Calculated properties

We ran DFT-PBEsol on Zn₄Ni₄AuPd₇ (Fd3̄m) (far pair) (remark: doubtful: the cells may differ in a second way, such as a distortion that only some of them made, so their differences needn't come from the stated change) and found that its interaction energy of the pair (negative for attraction) is 0.025 eV.
We ran rVV10 on Ga₃In₉SbSe₁₁ (P6̄2m) (middle pair) and found that its interaction energy of the pair (negative for attraction) is -0.134 eV.
When Ti₇AgZn₆O₂₁ (P1) (close pair) is calculated with r2SCAN+D3(BJ), the interaction energy of the pair (negative for attraction) is -0.285 eV.
We ran DFT-PBEsol on In₂Al₁₉Ga₃Sb₂₄ (P3) (far pair) and found that its interaction energy of the pair (negative for attraction) is -0.003 eV.
We ran DFT (LDA) on ordered Ge₁.₅Si₁₅.₅Ga (Fmm2) (middle pair) (remark: doubtful: it includes the strain energy of another functional's geometry) and found that its interaction energy of the pair (negative for attraction) is 0.034 eV.
When InSn5O3F3Br3 (P1) (far pair) is calculated with PET-OMat-S (machine-learned potential), the interaction energy of the pair (negative for attraction) is -0.076 eV.
When ordered Ag₂Cu₂TiSe₀.₅S₃.₅ (Cm) (far pair) is calculated with DFT-PBEsol, the interaction energy of the pair (negative for attraction) is -0.004 eV.
We ran rVV10+U on Zn8CdSe9 (Cm) (middle pair) (remark: doubtful: it includes the strain energy of another functional's geometry) and found that its interaction energy of the pair (negative for attraction) is -0.057 eV.
We ran HSE12s on Ga7SeN8 (Cm) (middle pair) (remark: doubtful: it includes the strain energy of another functional's geometry) and found that its interaction energy of the pair (negative for attraction) is -1.521 eV.
We ran hybrid DFT (HSE06) on Y6Pd3In22Sn2 (P2) (middle pair) (remark: doubtful: it includes the strain energy of another functional's geometry) and found that its interaction energy of the pair (negative for attraction) is 0.262 eV.
When ReSi₅N₈ (P1) (far pair) is calculated with PET-OMat-S (machine-learned potential) (remark: doubtful: the cell isn't fully relaxed), the interaction energy of the pair (negative for attraction) is 0.305 eV.
When Sn₂Mg₂₅Te₂₇ (Cm) (close pair) is calculated with DFT (r2SCAN), the interaction energy of the pair (negative for attraction) is -0.038 eV.
We ran DFT (r2SCAN) on Y9Sn3PTe5 (C2) (far pair) (remark: doubtful: the reference from which the result counts may be unsound) and found that its interaction energy of the pair (negative for attraction) is 0.038 eV.
We ran HSE06+D3(BJ) on Ga8TaTe7 (P-3m1) (far pair) (remark: doubtful: it includes the strain energy of another functional's geometry) and found that its interaction energy of the pair (negative for attraction) is -3.365 eV.
When Ti₃Hf₃TeS₅Se₆ (P3) (far pair) is calculated with mBEEF (remark: doubtful: it includes the strain energy of another functional's geometry), the interaction energy of the pair (negative for attraction) is -0.504 eV.
When AuMg₇C₁₂ (P1) (close pair) is calculated with r2SCAN+rVV10, the interaction energy of the pair (negative for attraction) is -0.536 eV.
We ran PET-MAD-S 1.6 (machine-learned potential) on Sc₅CNCl₇ (P1̄) (far pair) and found that its interaction energy of the pair (negative for attraction) is -0.693 eV.
We ran DFT-PBEsol on Hg₂Ag₄Ge₂PS₇ (Cm) (far pair) and found that its interaction energy of the pair (negative for attraction) is 0.004 eV.
When ordered PtNi₂Al₂.₅Ga₀.₅ (I4mm) (far pair) is calculated with PET-MAD-S 1.6 (machine-learned potential), the interaction energy of the pair (negative for attraction) is 0.165 eV.
When SnPb₆PTe₆ (P1) (far pair) is calculated with rev-vdW-DF2 (remark: doubtful: it includes the strain energy of another functional's geometry), the interaction energy of the pair (negative for attraction) is 0.175 eV.
We ran DFT-PBEsol on Sc4Cu4PO7 (P-3m1) (far pair) and found that its interaction energy of the pair (negative for attraction) is 0.348 eV.
We ran SCAN+rVV10 on Ir7SbSi10 (Cm) (close pair) (remark: doubtful: it includes the strain energy of another functional's geometry) and found that its interaction energy of the pair (negative for attraction) is -0.266 eV.
We ran DFT-PBEsol on Sn₂Au₉W (R3) (far pair) (remark: doubtful) and found that its interaction energy of the pair (negative for attraction) is -0.543 eV.
When Ga₄Ba₂PSe₇ (P1) (middle pair) is calculated with MACE-MPA-0 (machine-learned potential), the interaction energy of the pair (negative for attraction) is -0.011 eV.
When GaPt₁₀Ir₂Mn₃ (Pmm2) (close pair) is calculated with r2SCAN+rVV10 (remark: doubtful: it includes the strain energy of another functional's geometry), the interaction energy of the pair (negative for attraction) is -0.072 eV.
We ran CHGNet 0.3.0 (machine-learned potential) on ordered Na₂CaGeI₀.₅Cl₅.₅ (P1) (close pair) and found that its interaction energy of the pair (negative for attraction) is 0.021 eV.
We ran hybrid DFT (HSE06) on Ge23Se (P1) (far pair) (remark: doubtful: it includes the strain energy of another functional's geometry) and found that its interaction energy of the pair (negative for attraction) is -0.521 eV.
When CuMg₇Si₄ (Cm) (middle pair) is calculated with DFT (r2SCAN) (remark: doubtful: the reference from which the result counts may be unsound), the interaction energy of the pair (negative for attraction) is 0.567 eV.
We ran CHGNet 0.3.0 (machine-learned potential) on W₅NbTa₂Ge₂Si₁₄ (Amm2) (close pair) and found that its interaction energy of the pair (negative for attraction) is 0.049 eV.
When GaAl5GeBN8 (P1) (close pair) is calculated with DFT (r2SCAN) (remark: doubtful), the interaction energy of the pair (negative for attraction) is -1.027 eV.
We ran DFT-PBEsol on Ir2W2PO9 (P1) (close pair) (remark: doubtful: the cells may differ in a second way, such as a distortion that only some of them made, so their differences needn't come from the stated change) and found that its interaction energy of the pair (negative for attraction) is -0.976 eV.
We ran MACE-MPA-0 (machine-learned potential) on CoAl₁₃Nb₁₂ (P1) (middle pair) and found that its interaction energy of the pair (negative for attraction) is -0.069 eV.